Computed values

[r2SCAN] α-MoB, (105) surface: work function = 5.0 eV
[r2SCAN] tetragonal copper germanide (Cu4Ge) in I4/m, (121) surface: work function = 4.8 eV
[r²SCAN+rVV10] monoclinic lanthanum tin telluride (La2SnTe) in C2/c, (24-1) surface: work function = 3.6 eV
[r2SCAN] monoclinic zinc zirconium nitride (ZnZr6N3) in P2_1/m, (100) surface: work function = 3.8 eV
[r2SCAN] CrB-type HfPt, (131) surface: work function = 3.8 eV
[r2SCAN] Rh2PtSn4 in C2/m, (510) surface: work function = 4.5 eV
[r2SCAN] hexagonal intermetallic YZnSn in P6_3/mmc, (0001) surface: work function = 2.2 eV
[r2SCAN] tetragonal intermetallic Ta6NbW3 in P4/mmm, (111) surface: work function = 4.5 eV